* ScC3N5 (space group P21/c): r2SCAN+rVV10 formation energy -0.52 eV per atom
* HfB₄O₈ (space group Pnma, #62): HSE06 formation energy -2.72 eV per atom
* In₂NbO₅ (space group Pbcn, #60): r2SCAN formation energy -2.21 eV per atom
* tetraphosphorus trisulfide (P₄S₃) (space group R3m, #160): r2SCAN+rVV10 formation energy -0.15 eV per atom; vs experiment: P4S3 (Pnma): formation enthalpy -154.2 kJ/mol, or -0.2283 eV/atom (298 K)
* SnMoO₃ (space group P-1, #2): r2SCAN+rVV10 formation energy -1.79 eV per atom
* Mn3Fe13 (space group Amm2): r2SCAN formation energy 0.08 eV per atom
* Zr₃Co₂Ni₂Sn₃ (space group I-4m2, #119): PBEsol formation energy -0.58 eV per atom
* Cu2ZrO3 (space group P-1): r2SCAN formation energy -2.06 eV per atom
* Sc₅MgSi (space group P2/m, #10): r2SCAN formation energy -0.28 eV per atom
* Ru₂WO₆ (space group P2₁/c, #14): r2SCAN formation energy -1.60 eV per atom
* ScZr3O3N3 (space group R-3): r2SCAN formation energy -2.73 eV per atom
* RuSbTe4 (space group P2/m), no spin: r2SCAN+rVV10 formation energy -0.19 eV per atom
* Mn₄Nb₈O₇ (space group Cmmm, #65): r2SCAN formation energy -1.60 eV per atom
* α-Sr3(PO4)2 (space group R-3m): r2SCAN formation energy -3.16 eV per atom; vs experiment: formation enthalpy -985.4 kcal/mol (298 K)
* NbCuSiSb (space group Cmcm, #63): r2SCAN+rVV10 formation energy -0.33 eV per atom
* LiMn₂FeTe₄ (space group I-42m, #121): r2SCAN+rVV10 formation energy -0.48 eV per atom
* Fe₃Co₄ (space group R3, #146): r2SCAN formation energy 0.02 eV per atom
* TmWO₃(PO₄) (space group P2₁, #4): r2SCAN+rVV10 formation energy -2.82 eV per atom
* Li₆Cu₅AuAs₂OCl₂ (space group P4/mmm, #123), NM calculation: r2SCAN formation energy -0.97 eV per atom
* La₂FeTe₄ (space group P2₁/m, #11): r2SCAN formation energy -1.36 eV per atom
* BaC₃P₃O₉NH₁₀ (space group P-1, #2): r2SCAN formation energy -1.30 eV per atom
* Ca₃HfO₅ (space group Pmma, #51), NM calculation: r2SCAN formation energy -3.39 eV per atom
* FeNb₂O₇ (space group P-1, #2): r2SCAN+U+rVV10 formation energy -2.47 eV per atom
* WMnFe₃Ge (space group Amm2, #38): r2SCAN+rVV10 formation energy 0.01 eV per atom
* CoAl4 (space group Cmmm): r2SCAN formation energy -0.23 eV per atom; vs experiment: CoAl4 (γ): formation enthalpy -161 kJ/mol, or -0.334 eV/atom
* HgBe₃O₄ (space group P-62c, #190): r2SCAN+rVV10 formation energy -2.17 eV per atom
* Al₂WO₆ (space group P-31m, #162): r2SCANh formation energy -2.83 eV per atom
* MgNiFeGaO₅ (space group Cm, #8): r2SCAN+U formation energy -1.93 eV per atom
* Sc₂CHF (space group R-3m, #166): r2SCAN+rVV10 formation energy -1.73 eV per atom
* Ti₂AuZnSb₃ (space group P3m1, #156): r2SCAN+rVV10 formation energy -0.35 eV per atom
* Mg₂MnAl₃ (space group Pmna, #53): r2SCAN formation energy -0.11 eV per atom
* In₂SnO₅ (space group Pbcn, #60): r2SCAN+rVV10 formation energy -1.80 eV per atom